Simulation summary

Calculations on TiNb5N6 [Cmmm] with BLYP yield a density of states within about 0.4 eV of the Fermi level of 0.498 states/eV per atom. With DFT (LDA), we obtain for VSe2 [P-3m1] (+0.75% biaxial strain in the (0001) plane) a density of states within about 0.4 eV of the Fermi level of 0.673 states/eV per atom and a largest spin moment on one atom of 0.297 μB. Calculations on Ca3Cu2O4Cl2 [I4/mmm] (+2.4% uniaxial strain along [001]) with DFT (LDA) yield a density of states within about 0.4 eV of the Fermi level of 0.140 states/eV per atom. Calculations on the Ta-Nb-Co-Ga compound TaNbCo3Ga [P-6m2] with DFT-PBE yield a density of states within about 0.4 eV of the Fermi level of 1.293 states/eV per atom. Calculations on MnSeTe [P2_1/c] with DFT-PBEsol yield a density of states within about 0.4 eV of the Fermi level of 0.684 states/eV per atom, a spin polarisation near the Fermi level of 7.81 % and a largest spin moment on one atom of 3.137 μB. Calculations on SrGeTeS6 [P-31m] with DFT (r2SCAN) (remark: doubtful) yield a density of states within about 0.4 eV of the Fermi level of 0.588 states/eV per atom. Calculations on HfTa2Nb2C5 (hafnium tantalum niobium carbide) [P-1] (C2/m order) with DFT-PBEsol yield a density of states within about 0.4 eV of the Fermi level of 0.316 states/eV per atom and an energy relative to the Cm order of 0.091 meV/atom. Calculations on Hf2S3Se [Imm2] (on the lattice of Mo2S3Se) with rev-vdW-DF2 yield a density of states within about 0.4 eV of the Fermi level of 0.397 states/eV per atom. Calculations on Mo3SnS8 (molybdenum tin sulfide) [P-6m2] (+1% biaxial strain in the (0001) plane) with rev-vdW-DF2 yield a density of states within about 0.4 eV of the Fermi level of 0.085 states/eV per atom, an energy relative to the unstrained cell of 2.503 meV/atom and a mean in-plane stress, positive in tension of 2.348 GPa. Calculations on Hf2VN3 [P-3m1] (+2.4% biaxial strain in the (11-20) plane) with DFT-PBEsol yield a density of states within about 0.4 eV of the Fermi level of 0.483 states/eV per atom, an energy relative to the unstrained cell of 15.35 meV/atom and a mean in-plane stress, positive in tension of 10.23 GPa. With DFT (r2SCAN), we obtain for Pb5Ge7 (lead germanide) [C2] a density of states within about 0.4 eV of the Fermi level of 0.414 states/eV per atom. With DFT (r2SCAN), we obtain for WMo2VS8 [Imm2] a density of states within about 0.4 eV of the Fermi level of 0.243 states/eV per atom. Calculations on Pd2PSb2I [P2_1] with DFT-PBEsol yield a density of states within about 0.4 eV of the Fermi level of 0.401 states/eV per atom. Calculations on Si2GeSn [Cm] (+1% uniaxial strain along [100]) with DFT (r2SCAN) yield a density of states within about 0.4 eV of the Fermi level of 0.104 states/eV per atom. With DFT-PBE, we obtain for the Co-Cu-Zn-Hg compound CoCuZn4Hg4 [Cmm2] (-1.2% uniaxial strain along [100]) a density of states within about 0.4 eV of the Fermi level of 0.305 states/eV per atom, an energy relative to the unstrained cell of 0.597 meV/atom and a uniaxial stress, positive in tension of -0.771 GPa. With DFT (LDA), we obtain for the Co-Ga compound CoGa3 [P4_2/mnm] (-1.5% uniaxial strain along [001], other dimensions held) (remark: doubtful: the average over energy may be far from the value at the Fermi level itself, and can even change the other way) a density of states within about 0.4 eV of the Fermi level of 0.323 states/eV per atom.